r2SCAN predicts that a Sr$_{\mathrm{Si}}$ center in zircon (ZrSiO$_4$) (remark: this charge state isn't settled) has a distance from the Sr atom to its nearest neighbour, O (charge +4) of 2.36 Å, a displacement of the Sr atom from the lattice site (charge +4) of 1.06 Å, a distance from the Sr atom to its nearest neighbour, O (charge +3) of 2.32 Å, a displacement of the Sr atom from the lattice site (charge +3) of 0.96 Å, a distance from the Sr atom to its nearest neighbour, O (charge +2) of 2.26 Å and a displacement of the Sr atom from the lattice site (charge +2) of 1.00 Å.